Computed values

Formula & Space group & Case & Method & Remark & Result \\
\hline
Ga₂AlP₃ & P6₃mc, No. 186 & - & PBE & - & hole mass (harmonic mean over directions) 0.289 m_e \\
Sn4Si4Te9S3 & P1 & - & LDA & - & hole mass (harmonic mean over directions) 0.681 m_e \\
Ge₂CO₆ & C222, No. 21 & P = 2.5 GPa & PBE & doubtful & hole mass (harmonic mean over directions) 3.263 m_e \\
WSe2 & - & sheet, -0.5% biaxial strain in its plane & PBEsol & - & hole mass (harmonic mean over directions) 0.447 m_e; energy relative to the unstrained cell 0.782 meV/atom; mean in-plane stress, positive in tension -0.783 N/m \\
Zn₂GeSiN₄ & Pc, No. 7 & (001)-plane biaxial strain: +2.25%, cell clamped out of plane & PBE+D3 & - & hole mass (harmonic mean over directions) 1.101 m_e \\
bismite (Bi₂O₃) & - & (010)-plane biaxial strain: +3%, cell clamped out of plane & AM05 & - & hole mass (harmonic mean over directions) 1.275 m_e \\
NaSbTe₂ & P3m1, No. 156 & - & PBEsol & - & hole mass (harmonic mean over directions) 0.128 m_e; elastic constant C11 34.73 GPa; elastic constant C12 37.35 GPa; elastic constant C13 4.98 GPa; elastic constant C33 23.73 GPa \\
Cd₂WMoO₈ & P2, No. 3 & uniaxial strain ε = +1.2% along [001] & PBEsol & doubtful & hole mass (harmonic mean over directions) 1.072 m_e \\
Ga₃AlIn₂N₆ & P31m, No. 157 & uniaxial strain ε = +3% along [11̄00] & LDA & - & hole mass (harmonic mean over directions) 0.376 m_e \\
BaFe₂HfO₆ & R3, No. 146 & +1% isotropic strain within the (101̄0) plane & PBE & doubtful & hole mass (harmonic mean over directions) 2.060 m_e \\
LiAgTa2O6 & R32 & +3% biaxial strain in the (0001) plane & PBEsol & doubtful & hole mass (harmonic mean over directions) 2.220 m_e \\
MgGe₂ZrO₅ & P3m1, No. 156 & +1.5% isotropic strain within the (0001) plane & r2SCAN+rVV10 & - & hole mass (harmonic mean over directions) 4.001 m_e; energy relative to the unstrained cell 5.598 meV/atom; mean in-plane stress, positive in tension 3.896 GPa \\
GaTaO4 & Cmc21 & +2% biaxial strain in the (010) plane & PBE & doubtful & hole mass (harmonic mean over directions) 1.534 m_e \\
YGaN2 & P3m1 & - & PBE & doubtful & hole mass (harmonic mean over directions) 1.706 m_e \\
Cu₂PbO₂ & C2/c, No. 15 & under +2.25% shear between [001] and [010] & PBEsol & doubtful & hole mass (harmonic mean over directions) 1.346 m_e \\
ScCa₂TaO₆ & Pmm2, No. 25 & same cell size and shape as ScPb₂TaO₆ & r2SCAN+rVV10 & doubtful & hole mass (harmonic mean over directions) 1.550 m_e \\